Relaxed structures from a DFT study of these cases:
- a Si vacancy with added H near the interface of nitrided SiO2 on 4H-SiC(11-20)
- a Si vacancy near the interface of nitrided SiO2 on 4H-SiC(11-20)

They can include metastable forms and reference structures, such as a clean host or a free molecule. Learned potentials proposed many of the starting structures, and made any amorphous part.

A periodic cell (C68H5N12O60Si106, charge +3), relaxed in r2SCAN:
251
Lattice="10.6618 0 0 0 10.0772 0 0.2082 1.0451 27.3764" pbc="T T T"
Si 2.636 0.167 0.588
C 2.728 2.123 0.561
Si 0.954 2.872 0.624
Si 8.021 0.388 0.717
Si 9.956 5.379 0.667
Si 6.197 7.809 0.698
C 6.307 9.68 0.701
Si 6.274 2.843 0.77
N 0.878 4.633 0.849
Si 4.593 5.277 0.767
Si 0.937 7.837 0.759
N 7.858 2.139 0.908
N 6.216 4.595 0.895
N 4.627 7.027 0.912
N 10.014 7.128 0.9
N 1.009 9.598 0.855
C 0.047 2.118 2.132
C 8.94 4.657 2.119
C 7.208 7.161 2.15
C 3.622 9.649 2.129
Si 0.078 0.23 2.161
Si 5.379 0.254 2.19
C 5.353 2.136 2.243
Si 3.588 2.734 2.19
Si 8.919 2.767 2.162
C 3.587 4.631 2.218
Si 1.825 5.263 2.188
Si 7.171 5.274 2.183
C 1.878 7.144 2.216
Si 3.647 7.744 2.199
Si 8.982 7.79 2.168
C 8.966 9.689 2.158
Si 2.724 0.206 3.699
Si 8.074 0.236 3.72
C 2.7 2.105 3.73
C 8.069 2.137 3.748
Si 0.925 2.74 3.708
Si 6.278 2.754 3.748
C 0.94 4.632 3.746
Si 4.5 5.261 3.748
Si 9.828 5.27 3.707
C 9.836 7.17 3.747
Si 0.962 7.782 3.739
Si 6.302 7.786 3.717
C 0.944 9.674 3.743
C 6.292 9.677 3.732
C 6.289 4.647 3.756
C 4.523 7.162 3.77
Si 0.066 0.226 5.269
Si 5.397 0.225 5.259
C 0.057 2.119 5.278
C 5.386 2.117 5.291
Si 3.606 2.736 5.262
Si 8.946 2.746 5.271
C 3.61 4.626 5.293
C 8.945 4.635 5.27
Si 1.834 5.258 5.268
Si 7.172 5.264 5.269
C 1.85 7.155 5.289
C 7.184 7.16 5.28
Si 3.625 7.783 5.278
Si 8.959 7.786 5.266
C 3.619 9.671 5.274
C 8.951 9.673 5.279
C 2.723 2.117 6.831
C 8.053 2.118 6.827
Si 0.947 2.741 6.803
Si 6.277 2.737 6.806
C 0.95 4.629 6.825
C 6.278 4.627 6.821
Si 4.502 5.257 6.811
Si 9.841 5.261 6.791
C 4.514 7.155 6.843
C 9.852 7.155 6.816
Si 0.965 7.783 6.804
Si 6.283 7.785 6.788
C 0.954 9.669 6.835
C 6.282 9.668 6.826
Si 2.726 10.303 6.804
Si 8.061 10.304 6.799
Si 8.944 2.734 8.344
Si 7.177 5.245 8.322
Si 1.838 5.257 8.343
C 7.198 7.139 8.348
Si 8.971 7.784 8.319
Si 5.385 10.293 8.34
C 5.385 2.11 8.366
C 10.719 2.116 8.364
Si 3.606 2.741 8.359
C 3.615 4.631 8.372
C 8.947 4.623 8.35
C 1.859 7.154 8.365
Si 3.626 7.789 8.354
C 3.612 9.672 8.384
C 8.948 9.666 8.361
Si 0.063 10.303 8.356
Si 6.296 7.774 9.814
C 2.713 2.131 9.936
C 8.043 2.109 9.906
Si 0.93 2.737 9.895
Si 6.269 2.718 9.883
C 0.949 4.627 9.9
C 6.272 4.63 9.879
Si 9.841 5.244 9.863
Si 4.497 5.257 9.89
C 9.859 7.141 9.868
Si 0.986 7.789 9.88
C 6.292 9.639 9.925
C 0.942 9.672 9.937
Si 2.717 10.314 9.911
Si 8.059 10.297 9.877
C 4.547 7.155 9.954
C 5.382 2.096 11.438
Si 8.904 2.712 11.446
C 8.929 4.63 11.429
Si 7.171 5.24 11.366
Si 1.832 5.259 11.418
C 1.874 7.172 11.436
Si 9.012 7.776 11.361
C 8.896 9.647 11.444
Si 5.378 10.251 11.441
C 10.689 2.113 11.451
Si 3.591 2.753 11.472
C 3.629 4.675 11.463
Si 3.664 7.827 11.466
C 3.593 9.696 11.489
Si 10.71 10.292 11.475
Si 9.822 5.27 12.943
C 9.834 7.163 12.941
C 7.98 2.087 13.031
Si 0.865 2.717 13.019
Si 6.241 2.753 12.954
C 0.911 4.623 12.967
C 6.259 4.681 12.962
Si 4.504 5.331 13.004
Si 0.983 7.81 12.952
C 6.251 9.479 13.031
Si 2.69 10.347 13.037
Si 8.034 10.251 13.015
C 2.655 2.155 13.077
C 4.739 7.285 13.118
C 0.933 9.685 13.099
C 6.115 7.973 13.366
N 7.127 7.311 14.016
N 2.043 7.113 14.199
N 10.538 2.03 14.338
N 5.223 2.15 14.254
N 3.491 4.683 14.333
N 8.994 9.615 14.348
Si 1.835 5.376 14.383
Si 7.176 5.421 14.376
Si 8.865 7.899 14.361
Si 5.332 10.471 14.428
Si 8.938 2.765 14.533
Si 3.638 2.902 14.491
C 8.924 4.703 14.512
Si 3.559 7.87 14.476
C 3.634 9.702 14.568
Si 10.589 10.356 14.595
H 3.103 10.067 15.457
O 6.391 10.15 15.583
O 0.833 5.276 15.684
O 9.391 7.127 15.696
H 8.354 2.304 15.81
O 6.395 5.179 15.758
Si 9.877 5.546 15.91
O 3.191 2.593 16.033
O 4.056 7.183 16.008
H 3.858 6.201 16.066
O 0.433 9.9 16.086
O 4.179 4.791 17.105
Si 5.793 5.108 17.249
Si 6.392 10.05 17.178
O 9.484 5.121 17.403
Si 3.342 3.408 17.453
O 5.067 9.154 17.502
Si 4.646 7.633 17.619
O 7.724 9.329 17.629
Si 0.527 10.006 17.739
O 6.34 1.437 17.772
O 5.863 6.616 17.831
O 0.444 1.493 18.081
O 1.897 3.661 18.072
O 6.485 4.004 18.153
O 1.943 9.418 18.261
O 4.249 2.657 18.554
O 3.402 7.336 18.553
O 10.052 9.195 18.561
Si 5.86 2.618 18.74
Si 0.943 2.715 19.011
Si 9.844 5.071 18.999
Si 8.509 9.307 19.054
O 0.405 6.092 19.317
O 10.294 3.571 19.389
Si 2.697 8.548 19.413
O 7.862 8.049 19.819
O 8.577 5.526 19.897
O 8.26 10.639 19.936
O 3.947 9.336 20.048
O 6.365 2.409 20.225
O 1.809 2.204 20.258
O 1.736 7.953 20.547
Si 0.623 6.805 20.775
Si 8.397 6.883 20.802
Si 7.22 1.249 20.991
O 9.865 7.426 21.244
O 6.136 10.195 21.418
Si 4.557 9.815 21.485
Si 2.336 1.868 21.749
O 3.737 1.08 21.799
O 1.012 5.71 21.893
O 7.422 6.629 22.04
O 8.065 1.975 22.15
O 1.173 0.982 22.448
O 4.306 8.61 22.521
O 2.629 3.198 22.617
O 9.682 4.118 22.655
O 6.996 4.224 22.953
Si 8.326 3.295 23.076
Si 10.836 5.16 23.182
Si 6.814 5.798 23.315
O 5.28 6.317 23.556
Si 4.935 7.898 23.836
O 10.162 6.38 23.965
O 6.392 8.546 24.037
Si 1.01 10.851 24.052
Si 2.31 3.406 24.195
O 1.211 4.571 24.259
O 10.12 10.728 24.408
O 1.901 9.598 24.509
O 8.585 2.803 24.6
O 7.675 5.997 24.678
O 1.633 2.07 24.8
O 7.55 10.536 25.022
O 3.608 3.734 25.081
Si 9.087 6.673 25.115
O 4.003 8.237 25.123
O 8.883 8.272 25.051
Si 8.894 1.334 25.195
Si 7.425 8.945 25.189
Si 2.841 9.18 25.753
Si 4.051 3.984 26.608
O 9.534 6.121 26.574
O 6.893 8.393 26.61
O 3.391 10.492 26.608
O 9.186 1.297 26.782
O 5.601 3.461 26.827
H 0.408 3.601 26.776
O 4.115 5.612 26.842
O 1.888 8.368 26.784
H 5.976 11.075 27.187

A periodic cell (C68H5N12O60Si106, charge +3), relaxed in r2SCAN:
251
Lattice="10.6618 0 0 0 10.0772 0 0.2082 1.0451 27.3764" pbc="T T T"
Si 2.644 0.169 0.589
C 2.737 2.126 0.562
Si 0.963 2.875 0.625
Si 8.03 0.392 0.716
Si 9.964 5.381 0.667
Si 6.206 7.811 0.7
C 6.315 9.683 0.702
Si 6.282 2.847 0.77
Si 4.6 5.28 0.768
Si 0.946 7.839 0.762
N 7.865 2.142 0.911
N 0.887 4.636 0.855
N 6.223 4.598 0.898
N 4.636 7.03 0.916
N 10.023 7.13 0.903
N 1.017 9.6 0.858
C 0.055 2.122 2.135
C 8.948 4.661 2.122
C 3.63 9.653 2.132
Si 0.085 0.234 2.162
Si 5.387 0.257 2.191
C 5.361 2.139 2.246
Si 3.596 2.737 2.191
Si 8.927 2.771 2.163
C 3.595 4.634 2.222
Si 1.833 5.267 2.192
Si 7.179 5.278 2.184
C 1.886 7.147 2.222
C 7.216 7.165 2.154
Si 3.655 7.747 2.2
Si 8.991 7.793 2.169
C 8.974 9.693 2.16
Si 2.731 0.211 3.7
Si 8.082 0.24 3.721
C 2.708 2.11 3.732
Si 0.933 2.744 3.71
Si 6.286 2.758 3.75
Si 9.836 5.274 3.709
Si 0.97 7.786 3.742
Si 6.31 7.79 3.719
C 0.952 9.678 3.746
C 6.3 9.681 3.734
C 8.077 2.141 3.752
C 0.948 4.636 3.751
C 6.297 4.651 3.759
Si 4.508 5.266 3.75
C 4.531 7.166 3.773
C 9.844 7.174 3.75
Si 0.074 0.231 5.271
Si 5.404 0.229 5.259
C 0.065 2.124 5.282
C 5.394 2.122 5.294
Si 3.614 2.741 5.264
Si 8.955 2.751 5.273
C 3.618 4.63 5.299
C 8.954 4.64 5.274
Si 1.842 5.263 5.272
Si 7.18 5.269 5.271
C 1.858 7.16 5.294
C 7.192 7.165 5.283
Si 3.632 7.788 5.279
Si 8.966 7.791 5.268
C 3.627 9.675 5.276
C 8.958 9.678 5.281
C 2.731 2.123 6.834
C 8.061 2.123 6.831
Si 0.955 2.747 6.806
Si 6.285 2.742 6.808
C 0.959 4.635 6.832
C 6.286 4.632 6.825
Si 4.511 5.263 6.816
Si 9.849 5.266 6.795
C 4.522 7.161 6.846
C 9.859 7.161 6.82
Si 0.972 7.788 6.806
Si 6.29 7.791 6.789
C 0.961 9.675 6.837
C 6.29 9.673 6.827
Si 2.734 10.308 6.804
Si 8.069 10.309 6.8
Si 8.952 2.74 8.347
Si 1.846 5.264 8.349
Si 7.185 5.25 8.324
Si 8.979 7.79 8.322
Si 5.392 10.299 8.34
C 0.065 2.123 8.369
C 5.393 2.116 8.369
Si 3.614 2.746 8.36
C 3.622 4.637 8.382
C 8.956 4.629 8.357
C 7.206 7.145 8.351
C 1.865 7.16 8.37
Si 3.632 7.795 8.354
C 3.619 9.678 8.383
C 8.955 9.672 8.363
Si 0.07 10.31 8.357
Si 6.299 7.782 9.81
C 2.72 2.139 9.937
C 8.05 2.114 9.91
Si 0.937 2.744 9.9
Si 6.277 2.724 9.885
C 0.959 4.634 9.912
C 6.281 4.637 9.886
Si 4.506 5.266 9.895
Si 9.852 5.251 9.869
C 9.867 7.147 9.874
Si 0.994 7.797 9.884
C 6.298 9.645 9.924
C 0.948 9.681 9.938
Si 2.724 10.32 9.908
Si 8.066 10.302 9.879
C 4.551 7.162 9.954
C 5.388 2.101 11.44
C 8.945 4.634 11.437
Si 1.836 5.275 11.43
Si 7.191 5.254 11.365
C 1.882 7.183 11.441
Si 9.024 7.78 11.37
C 8.902 9.651 11.445
Si 5.385 10.253 11.442
C 10.696 2.122 11.457
Si 8.91 2.717 11.45
Si 3.6 2.755 11.469
C 3.63 4.679 11.486
Si 3.674 7.838 11.47
C 3.598 9.705 11.482
Si 10.715 10.298 11.477
C 7.987 2.089 13.033
Si 0.863 2.722 13.028
Si 6.25 2.75 12.954
C 0.928 4.633 12.991
C 6.276 4.68 12.959
Si 9.825 5.279 12.958
Si 4.556 5.369 12.96
C 9.843 7.171 12.954
Si 0.995 7.824 12.96
C 6.259 9.477 13.024
Si 2.692 10.346 13.026
Si 8.039 10.252 13.017
C 2.653 2.164 13.062
C 4.745 7.295 13.097
C 0.934 9.696 13.096
C 6.118 7.969 13.356
N 7.127 7.309 14.014
N 2.057 7.128 14.206
N 10.543 2.035 14.346
N 5.239 2.127 14.255
N 8.997 9.619 14.349
N 3.525 4.674 14.39
Si 1.775 5.435 14.418
Si 7.172 5.424 14.387
Si 8.858 7.904 14.371
Si 5.341 10.439 14.432
Si 3.641 2.789 14.491
Si 8.939 2.766 14.544
C 8.921 4.705 14.521
Si 3.596 7.875 14.542
C 3.627 9.722 14.529
Si 10.593 10.356 14.602
H 3.948 4.974 15.291
H 3.112 10.07 15.436
O 6.378 10.095 15.592
O 6.357 5.129 15.735
O 0.805 5.295 15.717
O 9.366 7.128 15.711
H 8.354 2.299 15.815
Si 9.841 5.55 15.937
O 4.174 7.293 15.93
O 3.168 2.538 16.021
O 0.437 9.891 16.085
O 4.167 4.69 17.057
Si 5.751 5.102 17.242
Si 6.393 10.022 17.197
O 9.445 5.103 17.416
Si 3.34 3.335 17.468
Si 4.607 7.619 17.483
O 5.095 9.147 17.585
O 7.757 9.333 17.617
O 6.377 1.441 17.731
Si 0.529 9.987 17.746
O 5.821 6.597 17.811
O 0.399 1.472 18.085
O 1.891 3.602 18.066
O 6.458 4.004 18.151
O 1.957 9.447 18.265
O 3.377 7.335 18.462
O 4.255 2.582 18.554
O 10.069 9.152 18.562
Si 5.875 2.595 18.721
Si 0.921 2.682 19.016
Si 9.823 5.048 19.013
Si 8.523 9.283 19.049
O 0.39 6.063 19.305
O 10.279 3.548 19.391
Si 2.72 8.518 19.372
O 7.867 8.025 19.806
O 8.568 5.5 19.922
O 8.28 10.609 19.943
O 3.954 9.29 20.052
O 6.386 2.382 20.203
O 1.793 2.18 20.261
O 1.748 7.921 20.505
Si 0.629 6.789 20.754
Si 8.4 6.872 20.806
Si 7.23 1.225 20.984
O 9.874 7.412 21.234
O 6.141 10.177 21.414
Si 4.562 9.789 21.473
Si 2.341 1.844 21.744
O 3.742 1.059 21.78
O 1.016 5.697 21.88
O 8.066 1.962 22.146
O 7.434 6.633 22.054
O 1.181 0.963 22.455
O 4.312 8.604 22.535
O 2.642 3.175 22.613
O 9.689 4.104 22.646
O 7.005 4.219 22.951
Si 8.331 3.283 23.066
Si 0.181 5.148 23.169
Si 6.823 5.791 23.319
O 5.289 6.308 23.567
Si 4.945 7.89 23.842
O 10.169 6.364 23.96
O 6.402 8.537 24.046
Si 1.021 10.841 24.057
Si 2.32 3.395 24.187
O 1.219 4.558 24.246
O 10.132 10.719 24.418
O 1.911 9.589 24.519
O 8.591 2.795 24.593
O 7.684 5.985 24.686
O 1.646 2.061 24.803
O 7.562 10.527 25.031
O 3.612 3.733 25.081
Si 9.098 6.661 25.112
O 4.018 8.231 25.136
O 8.895 8.261 25.052
Si 8.904 1.33 25.195
Si 7.438 8.935 25.192
Si 2.855 9.175 25.759
Si 4.058 3.986 26.605
O 9.548 6.118 26.576
O 6.91 8.388 26.618
O 3.401 10.49 26.614
O 9.195 1.304 26.784
O 5.608 3.464 26.829
H 0.417 3.605 26.777
O 4.122 5.613 26.845
O 1.902 8.365 26.795
H 5.984 11.076 27.187

A periodic cell (C68H5N12O60Si106, charge +3), relaxed in r2SCAN:
251
Lattice="10.6618 0 0 0 10.0772 0 0.2082 1.0451 27.3764" pbc="T T T"
Si 2.643 0.165 0.587
C 2.735 2.122 0.561
Si 0.961 2.87 0.623
Si 8.029 0.389 0.714
Si 9.963 5.378 0.663
Si 6.204 7.807 0.697
C 6.314 9.679 0.701
Si 6.28 2.842 0.769
Si 4.599 5.276 0.765
Si 0.945 7.835 0.759
N 7.863 2.138 0.911
N 0.885 4.632 0.851
N 6.222 4.594 0.896
N 4.635 7.026 0.914
N 10.022 7.126 0.901
N 1.017 9.596 0.856
C 0.054 2.117 2.134
C 8.947 4.656 2.119
C 3.629 9.648 2.13
Si 0.084 0.229 2.16
Si 5.385 0.253 2.19
C 5.359 2.135 2.245
Si 3.594 2.733 2.189
Si 8.925 2.766 2.162
C 3.594 4.63 2.219
Si 1.832 5.262 2.188
Si 7.178 5.273 2.182
C 1.885 7.142 2.219
C 7.215 7.16 2.151
Si 3.654 7.743 2.198
Si 8.99 7.788 2.167
C 8.973 9.688 2.158
Si 2.731 0.205 3.698
Si 8.081 0.235 3.719
C 2.708 2.104 3.731
Si 0.932 2.739 3.708
Si 6.285 2.752 3.749
C 0.947 4.631 3.748
Si 4.507 5.26 3.746
Si 9.835 5.269 3.706
C 9.844 7.169 3.748
Si 0.969 7.78 3.74
Si 6.309 7.785 3.716
C 0.951 9.672 3.744
C 6.299 9.676 3.733
C 8.076 2.136 3.75
C 6.296 4.646 3.757
C 4.53 7.161 3.771
Si 0.074 0.225 5.269
Si 5.404 0.223 5.258
C 0.065 2.118 5.28
C 5.394 2.115 5.295
Si 3.613 2.735 5.262
Si 8.954 2.745 5.271
C 3.618 4.624 5.293
C 8.953 4.634 5.271
Si 1.841 5.257 5.268
Si 7.18 5.263 5.268
C 1.858 7.154 5.291
C 7.192 7.158 5.28
Si 3.632 7.782 5.277
Si 8.966 7.785 5.265
C 3.627 9.669 5.273
C 8.958 9.672 5.279
C 2.732 2.116 6.833
C 8.061 2.116 6.83
Si 0.955 2.74 6.803
Si 6.286 2.737 6.809
C 0.958 4.628 6.827
C 6.285 4.625 6.823
Si 4.51 5.256 6.81
Si 9.849 5.26 6.791
C 4.522 7.154 6.842
C 9.859 7.154 6.817
Si 0.972 7.781 6.804
Si 6.29 7.784 6.787
C 0.962 9.668 6.835
C 6.291 9.666 6.826
Si 2.734 10.302 6.801
Si 8.069 10.303 6.798
Si 8.953 2.734 8.345
Si 7.185 5.242 8.322
Si 1.847 5.256 8.345
C 7.207 7.137 8.349
Si 8.98 7.783 8.32
Si 5.392 10.291 8.338
C 0.066 2.115 8.368
C 5.393 2.108 8.377
Si 3.614 2.741 8.359
C 3.623 4.63 8.372
C 8.956 4.622 8.353
C 1.866 7.153 8.366
Si 3.633 7.787 8.351
C 3.62 9.671 8.38
C 8.956 9.665 8.36
Si 0.071 10.302 8.355
Si 6.297 7.771 9.806
C 2.724 2.129 9.938
C 8.053 2.107 9.912
Si 0.941 2.738 9.895
Si 6.281 2.72 9.889
C 0.96 4.627 9.905
C 6.281 4.629 9.883
Si 9.853 5.243 9.866
Si 4.504 5.258 9.889
C 9.868 7.14 9.87
C 4.552 7.155 9.949
Si 0.998 7.788 9.883
C 6.301 9.636 9.923
C 0.95 9.672 9.935
Si 2.725 10.311 9.904
Si 8.069 10.294 9.876
Si 8.925 2.718 11.442
C 8.942 4.632 11.432
Si 1.84 5.262 11.429
Si 7.188 5.263 11.362
C 1.883 7.172 11.438
Si 9.033 7.773 11.369
C 8.905 9.645 11.441
Si 5.382 10.235 11.435
C 5.381 2.086 11.467
C 10.707 2.114 11.456
Si 3.593 2.764 11.469
C 3.639 4.676 11.462
Si 3.677 7.82 11.473
C 3.598 9.693 11.477
Si 10.72 10.291 11.475
Si 6.296 2.788 12.899
C 9.844 7.164 12.949
C 7.999 2.085 13.031
Si 0.878 2.727 13.025
C 0.927 4.631 12.987
C 6.272 4.684 12.955
Si 4.507 5.332 13.011
Si 9.835 5.272 12.953
Si 1.003 7.808 12.964
C 6.262 9.461 13.018
Si 8.047 10.241 13.011
Si 2.689 10.341 13.017
C 2.68 2.152 13.073
C 4.746 7.275 13.096
C 0.935 9.686 13.093
C 6.112 7.934 13.357
N 7.124 7.292 14.025
N 2.058 7.124 14.205
N 10.553 2.029 14.341
N 5.282 2.18 14.329
N 3.487 4.671 14.321
N 8.995 9.611 14.348
Si 1.853 5.405 14.421
Si 7.171 5.408 14.396
Si 8.866 7.891 14.371
Si 5.331 10.346 14.413
Si 8.962 2.772 14.537
Si 3.565 2.937 14.506
C 8.93 4.702 14.517
Si 3.592 7.852 14.541
C 3.62 9.711 14.515
Si 10.597 10.348 14.598
H 5.792 2.414 15.192
H 3.125 10.078 15.425
O 6.369 10.155 15.596
O 6.365 5.058 15.736
O 0.831 5.28 15.699
O 9.385 7.121 15.706
H 8.351 2.299 15.798
Si 9.878 5.541 15.926
O 4.19 7.355 15.941
O 3.212 2.56 16.041
O 0.438 9.887 16.081
O 4.142 4.747 17.13
Si 5.721 5.127 17.234
Si 6.391 10.069 17.211
O 9.471 5.093 17.404
Si 3.336 3.388 17.487
Si 4.63 7.648 17.486
O 5.109 9.185 17.604
O 7.766 9.401 17.615
O 6.352 1.512 17.681
Si 0.533 9.983 17.742
O 5.862 6.636 17.762
O 0.396 1.466 18.083
O 1.87 3.607 18.065
O 6.44 4.047 18.168
O 1.961 9.439 18.254
O 3.418 7.352 18.484
O 4.239 2.606 18.573
O 10.071 9.148 18.557
Si 5.857 2.637 18.726
Si 0.914 2.679 19.015
Si 9.83 5.043 19.003
Si 8.53 9.297 19.048
O 0.399 6.055 19.304
O 10.27 3.541 19.396
Si 2.727 8.527 19.375
O 7.864 8.032 19.784
O 8.57 5.506 19.902
O 8.29 10.615 19.952
O 3.941 9.327 20.058
O 6.392 2.383 20.192
O 1.789 2.174 20.259
O 1.75 7.923 20.499
Si 0.631 6.791 20.748
Si 8.399 6.877 20.785
Si 7.233 1.233 20.985
O 9.872 7.418 21.216
O 6.142 10.188 21.414
Si 4.559 9.81 21.479
Si 2.338 1.852 21.744
O 3.748 1.082 21.798
O 1.016 5.709 21.883
O 7.433 6.64 22.035
O 8.065 1.973 22.147
O 1.182 0.964 22.454
O 4.31 8.618 22.533
O 2.624 3.189 22.609
O 9.688 4.116 22.651
O 7.004 4.228 22.946
Si 8.33 3.294 23.067
Si 0.182 5.16 23.171
Si 6.825 5.803 23.305
O 5.29 6.319 23.555
Si 4.945 7.899 23.836
O 10.173 6.38 23.959
O 6.402 8.545 24.042
Si 1.018 10.845 24.056
Si 2.312 3.401 24.187
O 1.215 4.568 24.253
O 10.127 10.726 24.413
O 1.904 9.591 24.52
O 8.587 2.802 24.594
O 7.685 5.998 24.672
O 1.64 2.066 24.802
O 7.558 10.534 25.033
O 3.609 3.732 25.078
Si 9.098 6.67 25.109
O 4.016 8.233 25.13
O 8.894 8.271 25.056
Si 8.9 1.336 25.193
Si 7.436 8.941 25.191
Si 2.853 9.175 25.756
Si 4.056 3.983 26.602
O 9.543 6.119 26.571
O 6.905 8.388 26.614
O 3.401 10.488 26.612
O 9.195 1.304 26.782
O 5.605 3.46 26.828
H 0.414 3.6 26.775
O 4.121 5.61 26.842
O 1.903 8.362 26.793
H 5.983 11.072 27.186
